First-principles data

hybrid DFT (HSE06) predicts that the (010) face of ZnCdS2 (Cm) (slab thickness = 9.8 Å) has a calculated band gap E_g of 2.9 eV. hybrid DFT (HSE06) predicts that the (10-10) face of W7V2 (P-3m1) (slab thickness = 15.2 Å) has a calculated band gap E_g of 0.0 eV. hybrid DFT (HSE06) gives the (11-20) face of BeRb4P2 (R-3m) (slab thickness = 11.5 Å) a calculated band gap E_g of 1.0 eV. hybrid DFT (HSE06) predicts that a thin film exposing the (100) face of NiCoBaP2 (with a thickness of about 8 Å) has a calculated band gap E_g of 0.0 eV. DD-r2SCANH gives SnCdAt4 (P21/m) a calculated band gap E_g of 1.8 eV. hybrid DFT (HSE06) predicts that the (111) face of Ru6Hf2C (Fm-3m) (slab thickness = 18.3 Å) has a calculated band gap E_g of 0.0 eV. hybrid DFT (HSE06) gives the (10-10) face of Sn6CuAu3Pd2 (P-3m1) (slab thickness = 7.2 Å) a calculated band gap E_g of 0.0 eV. DFT (PBEsol) predicts that InAl7Hg2Sb8Te2 (Pm) has a calculated band gap E_g of 0.7 eV.